DFT results

* surface reaction MoF5_ad → MoF4_ad + F_ad on Si-terminated MoSi2(112) (tetragonal phase) in the presence of 19.4 coadsorbed Mo per nm², 1.24 nm² cell: harmonic transition-state theory on optB88-vdW//rev-vdW-DF2 (remark: the same calculation in rev-vdW-DF2 missed its lab check on clean surfaces' barriers; the surface itself rearranges; the barrier may be far too high, as the top wasn't joined to the reactant; no saddle, as the path falls straight to the products; may be too fast, as any rise to the separated fragments isn't counted; further bonds break past the saddle) log10 of the reactive sticking coefficient at 300 °C 0.0
* amorphous In-Zn oxide (In:Zn = 2:1), Zn atom (bonded to 5 O at 1.97 to 2.46 Å), defect-free, quenched sample 8: DFT-r2SCAN (remark: such values missed their lab check; a learned potential made the glass) ⁶⁷Zn NMR quadrupolar coupling parameter C_Q -10.8 MHz, quadrupole asymmetry parameter η 0.47
* W(110)/w-Zn0.67Mg0.33O(0001)/W(110) capacitor in short circuit, 8 cation planes thick, ordered alloy with zigzag chains of the rarer cation, bcc W strained to fit the film, single domain, planes counted from the interface that the polarization points away from: r2SCAN+rVV10 (remark: not checked against measurements; the electrode is strained by up to 5.7%; an interface reacted) mean net Bader charge on the cations of cation layer 7 1.40 e, mean net Bader charge on the cations of cation layer 8 1.04 e
* amorphous 1:1:4 indium-gallium-zinc oxide, O vacancy (charge +1; the missing O was bonded to 4 Zn; nearest metals Zn at 1.8 Å, Zn at 2.1 Å, Zn at 3.1 Å, Zn at 3.2 Å and In at 3.4 Å): DFT-r2SCAN (remark: not checked against measurements; a learned potential made the glass; it may ionize in a larger cell; this form is never the stable one in HSE06) rms EPR linewidth ΔB_rms (whole pattern, In, Ga and H hyperfine structure) 13.7 mT, standard deviation of the complete electron paramagnetic resonance line shape from hyperfine coupling to all indium, gallium and hydrogen nuclei but the single largest contributor 5.9 mT, normalized participation ratio of the spin density (~160-atom cell) 0.059
* Ti (space group P63/mmc), free-standing 0.93 nm thick (0001) film, 4 atomic layers, 300 K, current along [1-100]: RPBE on rescaled r2SCAN geometries (remark: not checked against measurements; the relaxation wasn't fully converged; functionals differ widely on its moments) width-normalized ballistic conductance 9.46 G₀/nm, Sharvin conductance per unit area 0.782 ×10¹⁵ S/m², per-area ballistic conductance ratio (G/A)/(G/A)_bulk 1.30, σ/σ_bulk in the constant relaxation time approximation with τ = τ_bulk 0.960, majority-spin ballistic conductance fraction G_maj/(G_maj + G_min) 49 %
* the reaction CH3C(O)CHC(CH2)O* → CH3CCHC(CH2)O* + O* on Al/Cu-terminated η2-CuAl(001) (axes b < c < a): rev-vdW-DF2 (remark: this method missed its lab check) ETS − EIS, with the adsorbed reactant as initial state 1.33 eV
* a single S adatom on Rh(100): transition-state theory on r2SCAN+rVV10 (remark: this method missed its lab check on barriers; the program warned about an electronic state) k_hop per path along the easiest direction (T = 25 °C) 1.4e-07 s⁻¹, k_hop per path along the easiest direction (T = 100 °C) 0.0012 s⁻¹, k_hop per path along the easiest direction (T = 250 °C) 34 s⁻¹, k_hop per path along the easiest direction (T = 400 °C) 10000 s⁻¹
* TiO2(110) (rutile, clean surface), Hf atom (in C6H18HfN3; bonded to 3 N, and to 3 O of the surface) of reacted Hf(NMe2)4 (split into C6H18HfN3 (on O and Ti) and C2H6N (on Ti)), coverage 0.87 per nm²: r2SCAN+rVV10 (remark: other products may be lower) shortest Hf–N bond 2.03 angstrom, largest bond length d(Hf–N) 2.26 angstrom, min. Hf-O bond length (to surface) 2.07 angstrom, length of the longest bond from hafnium to surface oxygen 2.29 angstrom, vertical offset Δz from the highest non-H atom of the pre-adsorption surface 1.0 angstrom